Simulation summary

wurtzite ZnO with Li on 8.33% of the cation sites and Al on 8.33% of the cation sites, stress-free, one quasi-random Zn40Li4Al4O48 cell, lowest unconstrained path found for polarization reversal in 48 formula units; HSE06 on r2SCAN+rVV10 geometries; computed energy gap (at the transition state) 2.69 eV
Ca-doped wurtzite ZnO with Ca on 25% of cation sites, (0001)-oriented film at 0% epitaxial strain, biaxial, one Zn₃₆Ca₁₂O₄₈ special quasirandom structure, uniform switching through the hexagonal layered (h-BN-type) phase; HSE06 on r2SCAN+rVV10 geometries; computed energy gap (at the transition state) 3.47 eV
zinc blende AlN co-doped with 16.7% Sr and 16.7% Si on the cation sites, σ = 0, single SQS configuration, Al₃₂Sr₈Si₈N₄₈; HSE06 on r2SCAN+rVV10 geometries (remark: this method missed its lab check); computed energy gap (counting any defect levels) 3.03 eV
antipolar Pbca-Hf₀.₇₅Zr₀.₂₅O₂ with 6.25% of the host cations replaced by gallium and 1.56% of the oxygen sites left vacant to compensate, σ = 0, single SQS configuration, Hf₂₃Zr₇Ga₂O₆₃; LDA (remark: not checked against measurements); computed energy gap (counting any defect levels) 3.60 eV
antipolar Pbca-HfO₂ with 6.25% of the host cations replaced by yttrium and 6.25% by niobium, in-plane lattice fixed to the polar phase's (001) plane at 0% biaxial strain, most stable orientation of this phase, one Hf₂₈Y₂Nb₂O₆₄ special quasirandom structure; LDA (remark: not checked against measurements); computed energy gap (counting any defect levels) 3.23 eV
polar Pca2₁ phase of Hf₀.₅Zr₀.₅O₂ with 6.25 cat.% Sc and 6.25 cat.% P, σ = 0, single SQS configuration, Hf₁₄Zr₁₄Sc₂P₂O₆₄; GGA-PBEsol (remark: not checked against measurements); computed energy gap (counting any defect levels) 3.69 eV
In-doped wurtzite Zn₀.₆₇Mg₀.₃₃O with In on 12.5% of cation sites and charge-compensating vacancies on 6.25% of cation sites, σ = 0, single SQS configuration, Zn₂₃Mg₁₆In₆O₄₈; r2SCAN+rVV10 (remark: the same calculation in HSE06 missed its lab check); computed energy gap (counting any defect levels) 1.63 eV
polar orthorhombic (Pca21) HfO2 with Sr on 3.12% of the cation sites and W on 3.12% of the cation sites, stress-free, one quasi-random Hf30SrWO64 cell; LDA (remark: not checked against measurements); computed energy gap (counting any defect levels) 2.37 eV